Calculations on a LaPtIn(101̄0) slab (space group P6̄2m) (13.2 Å thick film) with r²SCAN yield an electron work function of 2.87 eV.
Calculations on ordered Al₀.₂Sc₀.₈N (space group R3̄m) with GGA-PBEsol yield a calculated HOMO-LUMO energy gap ΔEHL of 0.058 eV.
With PBE+D3, we obtain for a β-Ge₃N₄(0001) slab (space group P6₃/m) (4.7 Å thick film) an IP of 6.10 eV.
With PBE+D3(BJ), we obtain for Al4AsP3 (space group P-43m) a cell volume per atom of 20.9 Å^3/atom.